## clean Ir(111), band of the antisymmetric deformation of CH3 bonded to N (the lower in wavenumber of 2 such; one mode per cell) at the reacting site before the step NMe2* + H* → HNMe2 (earlier: HNMe2 dissociates at a bond to H), 1.0 nm² cell
PBEsol results
remark: not checked against measurements
IR band intensity per simulation cell (electric field along the surface normal): 0.0 km/mol